DFT results

Crystal & Space group & Theory & Density of states within about 0.2 eV of the Fermi level [states/eV per atom] \\
\hline
Cu$_{3}$AuMg$_{6}$ & No. 38 & GGA-PBEsol & 0.285 \\